formula & symmetry & case & functional & remark & valence band maximum below the vacuum level [eV] \\
\hline
B₂NP & #26 & (110) surface, 10.0-Å-thick slab & r²SCAN & - & 5.37 \\
PtTeCl2 & P-1 & sheet, 1 layer & TASK & - & 7.23 \\
BaCo₂F₆ & #162 & (112̄0) surface, 10.6-Å-thick slab & HSE & - & 6.86 \\
ZrSnS₄ & #12 & sheet, 2-layer-thick film & rVV10 & - & 6.77 \\
TlI₃ & #62 & (010) surface, 6.2-Å-thick slab & GGA-PBEsol & - & 6.06 \\
BaBePH & #156 & (112̄0) surface, 9.9-Å-thick slab & GGA-PBEsol & - & 3.71 \\
Na₅HCl₄ & #166 & (112̄0) surface, 5.8-Å-thick slab & GGA-PBEsol & - & 4.71 \\
ordered ScSbSe₁.₅Te₁.₅ & #8 & sheet, 1-layer-thick film & r2SCAN+rVV10 & doubtful & 5.08 \\
HfTeSe4 & P2/m & sheet, 3 layers & rVV10 & - & 5.77 \\
Sc4Ga2O & I4/mmm & (100) surface, 4.2 Å film & r²SCAN & - & 2.96 \\
Sn3S4Se2 & - & sheet & rSCAN & - & 6.57 \\
AgInTe2 & Pna21 & (010) surface, 13.6 Å film & r²SCAN & - & 5.31 \\
Ag₂GeSTe₂ & #36 & (100) surface, 6.5-Å-thick slab & HSEsol & - & 5.71 \\
MgTe & - & (010) film, ≈14 Å thick, Te → S substitution at the outermost Te sites & HSE12 & - & 6.05 \\
CuAsSe₂ & #62 & sheet, 2-layer-thick film & HSE06+D3(BJ) & - & 5.03 \\
AgBi₂S₃F & #11 & (010) surface, 7.9-Å-thick slab & r2SCAN+D4 & - & 5.35 \\
Sr2TeBr2 & P-3m1 & (11-20) surface, 9.5 Å film & HSE12 & - & 5.75 \\
Co₂V₂O₇ & #12 & (010) surface, 12.7-Å-thick slab & r2SCAN+rVV10 & - & 5.77 \\
SrGaAlSe₄ & #125 & (100) surface, 3.8-Å-thick slab & GGA-PBEsol & - & 5.81 \\
InSbSSe₂ & - & sheet & SCAN+rVV10 & doubtful & 5.55 \\
In₂Ga₂BAs₅ & #160 & (112̄0) surface, 8.0-Å-thick slab & r2SCAN+D3(BJ) & - & 5.05 \\
CaAg₂SiSe₄ & #23 & (100) surface, 10.6-Å-thick slab & GGA-PBEsol & - & 5.09 \\
CsMgInAs₂ & #12 & (010) surface, 8.8-Å-thick slab & MS0 & - & 3.73 \\
RbK₂Bi & #187 & (112̄0) surface, 15.4-Å-thick slab & HSE & - & 2.70 \\